compound; symmetry; system; functional; remark; Seebeck coefficient S at T = 600 K and doping concentration 1e+18 cm⁻³ [μV/K]; Seebeck coefficient S at T = 600 K and doping concentration 1e+19 cm⁻³ [μV/K]; Seebeck coefficient S at T = 600 K and doping concentration 1e+20 cm⁻³ [μV/K]; Seebeck coefficient S at T = 600 K and doping concentration 1e+21 cm⁻³ [μV/K]
rhombohedral Al8C3N4; R-3m, no. 166; n-type conduction; r²SCAN+SOC; The undoped crystal's own electrons and holes change the coefficient by 10 μV/K or more up to 10²¹ per cm³ at 300 K, up to 10²¹ at 600 K and up to 10²¹ at 900 K, and the second set's often at heavier doping and lower temperature too. Those values hang on the overlap, and on giving electrons and holes the same relaxation time. r2SCAN can close a real gap. HSE06 gives these bands no gap; -1; -1; -1; -3